Simulation summary

Within SevenNet-l3i5 (machine-learned potential), neutral lithium on the silicon site in Li2In2SiS6 (Cc) (44-atom supercell, referenced to the pure elements) is found to have a defect formation energy of 2.00 eV.

A neutral aluminum-site vacancy (site 2 of 2) in Ga2Al4P3Sb3 (P-4m2) (24-atom supercell, referenced to the pure elements) was studied in SCAN+rVV10 (remark: doubtful: it includes the strain energy of another functional's geometry), where its defect formation energy equals 3.35 eV.